single Cu adatom on a pseudomorphic Zn monolayer on Cu(111) by r²SCAN+rVV10 (remark: not checked against measurements; the added element's arrangement is assumed) -> lowest hopping diffusion barrier 0.016 eV